Simulation summary

C5Ta3TiV (R3m), neutral vanadium on the Ti site, 40-atom supercell, elemental reference states | MACE-MPA-0 (machine-learned potential) | defect formation enthalpy ΔHf: 1.03 eV
SeTa2Te2, neutral Te monovacancy (V_Te) (site 1 of 2) in a sheet, 30-atom supercell, elemental reference states | PBEsol | defect formation enthalpy ΔHf: 2.60 eV
PtS2Se2Ti (Pm), neutral Li interstitial defect (Li_i), 24-atom supercell, elemental reference states | rVV10 | defect formation enthalpy ΔHf: -1.47 eV
Ag3InSc3Se8 (R-3m), neutral In on the Sc site (In_Sc), 30-atom supercell, elemental reference states | PET-MAD-S 1.6 (machine-learned potential) | defect formation enthalpy ΔHf: 3.31 eV
AlGa3P3Sb (Amm2), neutral Sb on the Al site (Sb_Al), 32-atom supercell, elemental reference states | r2SCAN | defect formation enthalpy ΔHf: 3.21 eV
PdSnTi6 (Pm-3), neutral Sn monovacancy (V_Sn), 32-atom supercell, elemental reference states | optB88-vdW (remark: doubtful: it includes the strain energy of another functional's geometry) | defect formation enthalpy ΔHf: 3.27 eV
Bi3La7N2 (I4/mmm), neutral La monovacancy (V_La) (site 3 of 3), 24-atom supercell, elemental reference states | WC (remark: doubtful: it includes the strain energy of another functional's geometry) | defect formation enthalpy ΔHf: 1.87 eV
Hf5Ru6Ta (Immm), neutral Ru on the Hf site (Ru_Hf) (site 2 of 3), 24-atom supercell, elemental reference states | MS0 (remark: doubtful: it includes the strain energy of another functional's geometry) | defect formation enthalpy ΔHf: 2.89 eV
Co2FeHf3 (P-3m1), neutral Fe on the Hf site (Fe_Hf) (next to 7 Co and 1 Fe), 36-atom supercell, elemental reference states | r2SCAN | defect formation enthalpy ΔHf: 1.16 eV
Hf4N3Si (P63/mmc), neutral Hf monovacancy (V_Hf) (6-fold site), 48-atom supercell, elemental reference states | LDA (remark: doubtful: it includes the strain energy of another functional's geometry) | defect formation enthalpy ΔHf: 3.07 eV
zinc-blende ZnPo, neutral Zn monovacancy (V_Zn), 32-atom supercell, Po-rich conditions | HSE06 (remark: doubtful: it includes the strain energy of another functional's geometry) | defect formation enthalpy ΔHf: 1.46 eV
Nb5Si4 (P63/mcm), neutral Si monovacancy (V_Si) (8-fold site), 36-atom supercell, Nb-rich conditions | PBEsol | defect formation enthalpy ΔHf: -1.22 eV
MgPd4ScSn2 (R-3m), neutral Mg on the Sc site (Mg_Sc), 32-atom supercell, elemental reference states | SevenNet-l3i5 (machine-learned potential) | defect formation enthalpy ΔHf: 0.83 eV
CrHO2 (Cc), neutral O monovacancy (V_O) (site 2 of 2), 32-atom supercell, elemental reference states | MS-PBEl (remark: doubtful: it includes the strain energy of another functional's geometry) | defect formation enthalpy ΔHf: 5.05 eV
Ag2Zn3Al2 (C2/m), neutral Zn vacancy (next to 4 Ag, 3 Al and 5 Zn), 28-atom cell, from the pure elements | r²SCAN+D4+SOC (remark: doubtful: it includes the strain energy of another functional's geometry) | defect formation enthalpy ΔHf: 0.49 eV
FH2K2Rb (I4/mmm), neutral F monovacancy (V_F), 30-atom supercell, elemental reference states | SevenNet-l3i5 (machine-learned potential) | defect formation enthalpy ΔHf: 5.20 eV
Cd4S5Te3Zn4 (P3m1), neutral Zn on the Te site (Zn_Te) (next to 3 Cd and 1 Zn), 48-atom supercell, elemental reference states | PBEsol | defect formation enthalpy ΔHf: 1.85 eV
V3W (Fm-3m), neutral vanadium monovacancy (v_V) (next to 4 V and 4 W), 32-atom supercell, W-rich conditions | r²SCAN+SOC (remark: doubtful: it includes the strain energy of another functional's geometry) | defect formation enthalpy ΔHf: 3.11 eV
potassium dichloroiodate (R-3m), neutral H interstitial defect (H_i), 28-atom supercell, elemental reference states | PBEsol | defect formation enthalpy ΔHf: 0.37 eV
Ag2In (Pnma), neutral In on the Ag site (In_Ag) (site 1 of 2), 24-atom supercell, Ag-rich conditions | BEEF-vdW (remark: doubtful: it includes the strain energy of another functional's geometry) | defect formation enthalpy ΔHf: 0.68 eV
GaPtSi (F-43m), neutral Si monovacancy (V_Si), 48-atom supercell, elemental reference states | SevenNet-0 (machine-learned potential) | defect formation enthalpy ΔHf: 0.53 eV
Cu10MgSr (Pmmm), neutral Cu monovacancy (V_Cu) (site 2 of 5), 24-atom supercell, elemental reference states | r2SCAN | defect formation enthalpy ΔHf: 1.09 eV
Sr2CuF6 (Cmce), neutral Sr vacancy, 36-atom cell, from the pure elements | r2SCAN (remark: doubtful: it includes the strain energy of another functional's geometry) | defect formation enthalpy ΔHf: 12.54 eV
InCoTiSe3 (P21/m), neutral Co interstitial, 36-atom cell, from the pure elements | HSE06 (remark: doubtful: it includes the strain energy of another functional's geometry) | defect formation enthalpy ΔHf: 0.22 eV
C2MgO6Sn (R-3), neutral O monovacancy (V_O), 40-atom supercell, elemental reference states | MACE-MPA-0 (machine-learned potential) | defect formation enthalpy ΔHf: 4.78 eV
S4Te2Zr3 (P3m1), neutral S monovacancy (V_S) (site 2 of 4), 36-atom supercell, elemental reference states | r²SCAN+D3(BJ) | defect formation enthalpy ΔHf: 4.39 eV
Ge5MoSi5W4 (Cm), neutral Ge monovacancy (V_Ge) (next to 2 Ge, 3 Si and 5 W), 30-atom supercell, elemental reference states | rev-vdW-DF2 (remark: doubtful: it includes the strain energy of another functional's geometry) | defect formation enthalpy ΔHf: 1.23 eV
RbKPtTe2 (Imm2), neutral Pt vacancy, 40-atom cell, from the pure elements | PET-OMat-S (machine-learned potential) | defect formation enthalpy ΔHf: 1.59 eV
CaCd2Cs2S4 (C2/m), neutral Cd monovacancy (V_Cd), 36-atom supercell, elemental reference states | HSE06 (remark: doubtful: it includes the strain energy of another functional's geometry) | defect formation enthalpy ΔHf: 4.18 eV
C2N2NbTi3 (Pm), neutral Nb on the Ti site (Nb_Ti) (site 2 of 4), 32-atom supercell, elemental reference states | OFR2 (remark: doubtful: it includes the strain energy of another functional's geometry) | defect formation enthalpy ΔHf: 1.19 eV
SSe6Zn7 (Imm2), neutral S on the Se site (S_Se) (site 2 of 3), 28-atom supercell, elemental reference states | PBEsol | defect formation enthalpy ΔHf: -0.27 eV
In3N7Sc2Y2 (C2/m), neutral Sc monovacancy (V_Sc), 42-atom supercell, elemental reference states | r2SCAN | defect formation enthalpy ΔHf: 10.09 eV